elementary step SiH3Cl* → SiH2Cl* + H* on NbSi2(10-12) (Si termination) with CH3 pre-adsorbed at 7.8 per nm², supercell area of 1.53 nm² by harmonic transition-state theory on r2SCAN+rVV10//rev-vdW-DF2 (remark: the same calculation in rev-vdW-DF2 missed its lab check on clean surfaces' barriers; the surface itself rearranges; the layer rearranges into a higher form than its reference, and a lower one may exist; may include a further rebuilding of the surface) => log10 kf(200 °C) in s⁻¹ 12.8, log10 kf(300 °C) in s⁻¹ 12.9, log10 kf(400 °C) in s⁻¹ 13.0, log10 of the backward rate constant in site⁻¹ s⁻¹ at 300 °C and unit coverages 8.7
reaction Si2H6* → SiH3SiH2* + H* on Si-terminated PtSi(011) (axes b < a < c) precovered with 3.8 CH3 per nm², supercell area of 1.58 nm² by harmonic transition-state theory on optB88-vdW//rev-vdW-DF2 (remark: the same calculation in rev-vdW-DF2 missed its lab check on clean surfaces' barriers) => log10 kf(200 °C) in s⁻¹ 8.7, log10 kf(300 °C) in s⁻¹ 9.3, log10 kf(400 °C) in s⁻¹ 9.6, log10 of the backward rate constant in site⁻¹ s⁻¹ at 300 °C and unit coverages -0.3
Ir–ring bond cleavage in Ir(cyclo[CCHCHCHCH])(CH2CHCHCH2)* on Ir(100) to give adsorbed Ir(CH2CHCHCH2) and adsorbed cyclo[CCHCHCHCH] by harmonic transition-state theory on RPBE//rev-vdW-DF2 (remark: an adsorbate's ring lies on the surface, and has nearly left its metal) => log10 kf(200 °C) in s⁻¹ 4.0, log10 kf(300 °C) in s⁻¹ 5.5, log10 kf(400 °C) in s⁻¹ 6.6
reaction SiF* → F* + Si* on Si-terminated tetragonal WSi2(112) precovered with 4.8 Cl per nm², supercell area of 1.24 nm² by harmonic transition-state theory on optB88-vdW//rev-vdW-DF2 (remark: the same calculation in rev-vdW-DF2 missed its lab check on clean surfaces' barriers) => log10 kf(200 °C) in s⁻¹ -2.1, log10 kf(300 °C) in s⁻¹ 0.5, log10 kf(400 °C) in s⁻¹ 2.3
reaction AlH(Me-amd)* → AlH* + Me-amd* on Al/Cu-terminated θ-CuAl2(101), Me-amd: N,N'-dimethylacetamidinate by harmonic transition-state theory on RPBE//rev-vdW-DF2 => log10 kf(200 °C) in s⁻¹ 1.6, log10 kf(300 °C) in s⁻¹ 3.3, log10 kf(400 °C) in s⁻¹ 4.5, log10 of the backward rate constant in site⁻¹ s⁻¹ at 300 °C and unit coverages 5.4
reaction Ru(dmbd)(CO)3* → Ru(CH3C(CH2)C(CH2)CH2)(CO)3* + H* on Al-terminated RuAl(100) precovered with 16.1 H per nm², 1.61 nm² cell, dmbd: 2,3-dimethylbutadiene by harmonic transition-state theory on r2SCAN+rVV10//rev-vdW-DF2 (remark: the same calculation in rev-vdW-DF2 missed its lab check on clean surfaces' barriers; may be too fast, as any rise to the separated fragments isn't counted) => log10 kf(200 °C) in s⁻¹ 2.3, log10 kf(300 °C) in s⁻¹ 4.1, log10 kf(400 °C) in s⁻¹ 5.4, common logarithm of the reaction probability per surface collision from the gas phase at 300 °C, layer blocking not included 0.0
AlH2* + CuI* → AlH2I* + Cu* reaction on η2-phase CuAl(001) (Al/Cu-terminated, b < c < a) by harmonic transition-state theory on r2SCAN+rVV10//rev-vdW-DF2 (remark: the same calculation in rev-vdW-DF2 missed its lab check on barriers; the saddle is only one stage's, and another may be higher; DFT didn't follow the whole path) => log10 of the forward rate coefficient in s⁻¹ per surface site at 200 °C, for unit coverages of the reactants 5.7, log10 of the forward rate coefficient in s⁻¹ per surface site at 300 °C, for unit coverages of the reactants 6.8, log10 of the forward rate coefficient in s⁻¹ per surface site at 400 °C, for unit coverages of the reactants 7.6, log10 of the backward rate constant in site⁻¹ s⁻¹ at 300 °C and unit coverages 11.9
reaction ScI3* + Si* → ScI2* + SiI* on Sc/Si-terminated ScSi(010) (axes c < a < b) by harmonic transition-state theory on optB88-vdW//rev-vdW-DF2 (remark: the same calculation in rev-vdW-DF2 missed its lab check on barriers; no saddle, and the path may rise further) => log10 of the forward rate coefficient in s⁻¹ per surface site at 200 °C, for unit coverages of the reactants -6.1, log10 of the forward rate coefficient in s⁻¹ per surface site at 300 °C, for unit coverages of the reactants -2.9, log10 of the forward rate coefficient in s⁻¹ per surface site at 400 °C, for unit coverages of the reactants -0.6, log10 of the backward rate constant in site⁻¹ s⁻¹ at 300 °C and unit coverages 9.6
the reaction Ta(CH3)3Cl2* → Ta(CH2)(CH3)2Cl2* + H* on Si-terminated TaSi2(10-12) precovered with 13.8 H per nm², 1.53 nm² cell by harmonic transition-state theory on optB88-vdW//rev-vdW-DF2 (remark: the same calculation in rev-vdW-DF2 missed its lab check on clean surfaces' barriers; the surface itself rearranges; may be too fast, as any rise to the separated fragments isn't counted) => log10 kf(200 °C) in s⁻¹ -7.6, log10 kf(300 °C) in s⁻¹ -4.3, log10 kf(400 °C) in s⁻¹ -1.9, common logarithm of the reaction probability per surface collision from the gas phase at 300 °C, layer blocking not included -15.7
ring-opening step cyclo[CCHCHCHCHCH]* -> CHCHCHCHCHC* on the Co(0001) surface by harmonic transition-state theory on optB88-vdW//rev-vdW-DF2 (remark: the same calculation in rev-vdW-DF2 missed its lab check on barriers) => log10 kf(200 °C) in s⁻¹ 5.3, log10 kf(300 °C) in s⁻¹ 6.6, log10 kf(400 °C) in s⁻¹ 7.5, log10 kb(300 °C) in s⁻¹, backward reaction 6.7
dissociation of adsorbed SiFCH3 into adsorbed SiCH3 and F on Ni/Si-terminated NiSi(010) (b < a < c setting) by harmonic transition-state theory on RPBE//rev-vdW-DF2 => log10 kf(200 °C) in s⁻¹ 9.4, log10 kf(300 °C) in s⁻¹ 9.9, log10 kf(400 °C) in s⁻¹ 10.2, log10 of the backward rate constant in site⁻¹ s⁻¹ at 300 °C and unit coverages 6.4
surface reaction AlFI2* → AlFI* + I* on aluminum-terminated D023-ZrAl3(110) by harmonic transition-state theory on rev-vdW-DF2 (remark: this method missed its lab check on barriers) => log10 kf(200 °C) in s⁻¹ 11.4, log10 kf(300 °C) in s⁻¹ 11.6, log10 kf(400 °C) in s⁻¹ 11.7, log10 of the backward rate constant in site⁻¹ s⁻¹ at 300 °C and unit coverages 11.6, reactive sticking coefficient at 300 °C (log10) 0.0
reaction cyclo[C(CH2)CCHCHCH]* → cyclo[CCCHCHCH]* + CH2* on Si-terminated ZrSi2(021) (axes c < a < b) by harmonic transition-state theory on RPBE//rev-vdW-DF2 (remark: the barrier may be far too high, as the path may not begin at the reactant's lowest pose) => log10 kf(200 °C) in s⁻¹ -0.2, log10 kf(300 °C) in s⁻¹ 2.3, log10 kf(400 °C) in s⁻¹ 4.0, log10 of the backward rate constant in site⁻¹ s⁻¹ at 300 °C and unit coverages 1.0
the reaction CH3CH(CH3)NCH2* → CH3CH(CH3)NCH* + H* on Al-terminated NiAl(100) by harmonic transition-state theory on RPBE//rev-vdW-DF2 => log10 kf(200 °C) in s⁻¹ 8.0, log10 kf(300 °C) in s⁻¹ 8.9, log10 kf(400 °C) in s⁻¹ 9.6, log10 of the backward rate constant in site⁻¹ s⁻¹ at 300 °C and unit coverages 5.4, reactive sticking coefficient at 300 °C (log10) 0.0
elementary step SiH3Cl* → SiH3* + Cl* on NiSi2(111) (Si termination) with CO pre-adsorbed at 7.8 per nm², supercell area of 1.15 nm² by harmonic transition-state theory on optB88-vdW//rev-vdW-DF2 (remark: the same calculation in rev-vdW-DF2 missed its lab check on clean surfaces' barriers; the surface itself rearranges; the layer rearranges into a lower form than its reference; an adsorbed state may be short-lived; the layer has a lower arrangement that the search missed; counts from the reactant's rearranged layer; the top may be too high, as its layer is in a higher form than the reactant's; the layer is metastable) => log10 kf(200 °C) in s⁻¹ -1.9, log10 kf(300 °C) in s⁻¹ 0.5, log10 kf(400 °C) in s⁻¹ 2.1
scission of surface-bound HCOOH into surface-bound HCO and OH on Pt(111) by harmonic transition-state theory on r2SCAN+rVV10//rev-vdW-DF2 (remark: the same calculation in rev-vdW-DF2 missed its lab check on barriers) => log10 kf(200 °C) in s⁻¹ 4.5, log10 kf(300 °C) in s⁻¹ 5.8, log10 kf(400 °C) in s⁻¹ 6.7, log10 of the backward rate constant in site⁻¹ s⁻¹ at 300 °C and unit coverages 10.1, reactive sticking coefficient at 300 °C (log10) -3.6
reaction Rh(MeCp)* → Rh(cyclo[C(CH2)CHCHCHCH])* + H* on Rh(100) by harmonic transition-state theory on rev-vdW-DF2 (remark: this method missed its lab check on barriers; a ligand is bound by another atom than usual; an adsorbate's ring lies on the surface, and has nearly left its metal; the barrier may be too low, as DFT didn't follow the whole path) => log10 kf(200 °C) in s⁻¹ 9.2, log10 kf(300 °C) in s⁻¹ 9.9, log10 kf(400 °C) in s⁻¹ 10.4
the reaction SiH3SiHSiH3* → SiH3SiH* + SiH3* on Si-terminated TiSi(210) (axes b < c < a) by harmonic transition-state theory on optB88-vdW//rev-vdW-DF2 (remark: the same calculation in rev-vdW-DF2 missed its lab check on barriers; an adsorbate has partly split) => log10 kf(200 °C) in s⁻¹ 7.7, log10 kf(300 °C) in s⁻¹ 8.6, log10 kf(400 °C) in s⁻¹ 9.2
Ru(C2H5)Cp(CO)2* → Ru(CH3CH)Cp(CO)2* + H* on Ru(10-15) with 4.1 co-adsorbed C2H5 per nm², supercell area of 1.69 nm² by harmonic transition-state theory on optB88-vdW//rev-vdW-DF2 (remark: the same calculation in rev-vdW-DF2 missed its lab check on clean surfaces' barriers; may be too fast, as any rise to the separated fragments isn't counted) => log10 kf(200 °C) in s⁻¹ 12.8, log10 kf(300 °C) in s⁻¹ 12.9, log10 kf(400 °C) in s⁻¹ 12.9
SiHCl3* → SiHCl2* + Cl* step on Co/Si-terminated CoSi(100) carrying 1.3 preadsorbed N,N'-diisopropylacetamidinate (iPr-amd) ligands per nm², 1.56 nm² cell, iPr-amd: N,N'-diisopropylacetamidinate by harmonic transition-state theory on r2SCAN+rVV10//rev-vdW-DF2 (remark: the same calculation in rev-vdW-DF2 missed its lab check on clean surfaces' barriers; the saddle is mainly another motion than the bond's breaking; the slab's lower magnetic state isn't used) => log10 kf(200 °C) in s⁻¹ 10.9, log10 kf(300 °C) in s⁻¹ 11.2, log10 kf(400 °C) in s⁻¹ 11.4, log10 of the backward rate constant in site⁻¹ s⁻¹ at 300 °C and unit coverages -5.5
the reaction Ta(CH2)(CH3)* → Ta(CH3)* + CH2* on N-terminated ε-TaN(10-11) by harmonic transition-state theory on optB88-vdW//rev-vdW-DF2 (remark: the same calculation in rev-vdW-DF2 missed its lab check on barriers) => log10 kf(200 °C) in s⁻¹ 7.8, log10 kf(300 °C) in s⁻¹ 8.9, log10 kf(400 °C) in s⁻¹ 9.7, log10 of the backward rate constant in site⁻¹ s⁻¹ at 300 °C and unit coverages 8.8
reaction Si3H8* → SiH3SiH2* + SiH3* on Ni-terminated δ-Ni2Si(100) (axes b < a < c) precovered with 13.4 Si per nm², supercell area of 1.05 nm² by harmonic transition-state theory on rev-vdW-DF2 (remark: this method missed its lab check on clean surfaces' barriers; the surface itself rearranges) => log10 kf(200 °C) in s⁻¹ 5.5, log10 kf(300 °C) in s⁻¹ 6.6, log10 kf(400 °C) in s⁻¹ 7.4, log10 of the backward rate constant in site⁻¹ s⁻¹ at 300 °C and unit coverages -6.0, reactive sticking coefficient at 300 °C (log10) -4.8
Mo(C6H6)2* splitting into Mo(C6H6)* and C6H6* on the (112) facet of tetragonal MoSi2, Si-terminated, with 3.6 N(CH3)2 per nm² preadsorbed, supercell area of 1.65 nm² by harmonic transition-state theory on RPBE//rev-vdW-DF2 (remark: the barrier may be too high, as the path starts above the reactants' lowest state; only an estimate, as no saddle converged; may be too fast, as any rise to the separated fragments isn't counted; the reactant is unbound in this method, so this means little) => log10 kf(200 °C) in s⁻¹ -29.0, log10 kf(300 °C) in s⁻¹ -21.7, log10 kf(400 °C) in s⁻¹ -16.6
reaction Ti(CH3)* + H* → Ti* + CH4* on Si/Ti-terminated C54-TiSi2(131) (axes a < b < c) by harmonic transition-state theory on r2SCAN+rVV10//rev-vdW-DF2 (remark: the same calculation in rev-vdW-DF2 missed its lab check on barriers; the saddle is only one stage's, and another may be higher; DFT didn't follow the whole path) => log10 of the forward rate coefficient in s⁻¹ per surface site at 200 °C, for unit coverages of the reactants 3.6, log10 of the forward rate coefficient in s⁻¹ per surface site at 300 °C, for unit coverages of the reactants 5.4, log10 of the forward rate coefficient in s⁻¹ per surface site at 400 °C, for unit coverages of the reactants 6.6, log10 of the backward rate constant in site⁻¹ s⁻¹ at 300 °C and unit coverages 7.0
elementary step SiH3CH3* → SiH2CH3* + H* on Mo3Si(110) (Si termination) with PF3 pre-adsorbed at 3.7 per nm², supercell area of 1.35 nm² by harmonic transition-state theory on RPBE//rev-vdW-DF2 (remark: the layer rearranges into a higher form than its reference, and a lower one may exist; the saddle has no imaginary mode on a rigid slab; the reactant is unbound in this method, so this means little) => log10 kf(200 °C) in s⁻¹ 11.7, log10 kf(300 °C) in s⁻¹ 11.9, log10 kf(400 °C) in s⁻¹ 12.0
*MoO2I2 → *MoO2I + *I on C2H5*-precovered Mo(110), 3.6 C2H5* nm⁻², supercell area of 1.12 nm² by harmonic transition-state theory on optB88-vdW//rev-vdW-DF2 (remark: the same calculation in rev-vdW-DF2 missed its lab check on clean surfaces' barriers; the layer rearranges into a higher form than its reference, and a lower one may exist; no saddle, as the path falls straight to the products; may be too fast, as any rise to the separated fragments isn't counted) => log10 kf(200 °C) in s⁻¹ 11.9, log10 kf(300 °C) in s⁻¹ 12.0, log10 kf(400 °C) in s⁻¹ 12.1, common logarithm of the reaction probability per surface collision from the gas phase at 300 °C, layer blocking not included 0.0
the reaction CoCl2* → CoCl* + Cl* on Al/Co-terminated CoAl(110) precovered with 6.6 CH3 per nm², 0.91 nm² cell by harmonic transition-state theory on rev-vdW-DF2 (remark: this method missed its lab check on clean surfaces' barriers; the layer rearranges into a higher form than its reference, and a lower one may exist) => log10 kf(200 °C) in s⁻¹ 5.8, log10 kf(300 °C) in s⁻¹ 7.0, log10 kf(400 °C) in s⁻¹ 7.8
reaction Co(Me-amd)2* → Co(CH3NC(CH2)NCH3)(Me-amd)* + H* on Si-terminated CoSi2(111) precovered with 6.1 Co per nm², 1.49 nm² cell, Me-amd: N,N'-dimethylacetamidinate by harmonic transition-state theory on optB88-vdW//rev-vdW-DF2 (remark: the same calculation in rev-vdW-DF2 missed its lab check on clean surfaces' barriers; the program warned about an electronic state; may be too fast, as any rise to the separated fragments isn't counted) => log10 kf(200 °C) in s⁻¹ 6.9, log10 kf(300 °C) in s⁻¹ 7.8, log10 kf(400 °C) in s⁻¹ 8.5, reactive sticking coefficient at 300 °C (log10) 0.0
reaction HfHCp(NH)* → HfH(NH)* + (Cp)* on Hf/N-terminated HfN(100) by harmonic transition-state theory on optB88-vdW//rev-vdW-DF2 (remark: the same calculation in rev-vdW-DF2 missed its lab check on barriers; the saddle has no imaginary mode on a rigid slab; a much lower path may exist; DFT didn't follow the whole path) => log10 kf(200 °C) in s⁻¹ -2.9, log10 kf(300 °C) in s⁻¹ -0.1, log10 kf(400 °C) in s⁻¹ 1.8, log10 of the backward rate constant in site⁻¹ s⁻¹ at 300 °C and unit coverages 6.5
CH3CH(CH3)O* dissociation to CH3CHCH3* + O* on the TiN(100) surface exposing both N and Ti by harmonic transition-state theory on optB88-vdW//rev-vdW-DF2 (remark: the same calculation in rev-vdW-DF2 missed its lab check on barriers) => log10 kf(200 °C) in s⁻¹ -2.9, log10 kf(300 °C) in s⁻¹ 0.1, log10 kf(400 °C) in s⁻¹ 2.3, log10 of the backward rate constant in site⁻¹ s⁻¹ at 300 °C and unit coverages 1.4